DFT results

amorphous mixed oxide of indium, gallium and zinc in the atomic proportions 2:3:1, In atom (neighbours O at 2.01, 2.15, 2.16, 2.19, 2.35 and 2.37 Å; nearest metal In at 3.01 Å), undefected host, quenched structure no. 6 by DFT (r2SCAN) (remark: not checked against measurements; a learned potential made the glass) -> In 1s XPS binding energy shift (initial-state approximation) referenced to the mean of all In sites in the defect-free film 0.04 eV
bare monoclinic ZrO2(-111), ordered monolayer of the thiol C6HF5S (R-SH → RS* + H*, R = pentafluorophenyl, H* on a surface anion), 2.25 molecules per nm², 1 per cell by optB88-vdW on rev-vdW-DF2 geometries (remark: this kind of calculation missed its lab check; such changes were mostly too negative) -> WF shift vs. uncoated substrate (flat-band vacuum-level step) 0.26 eV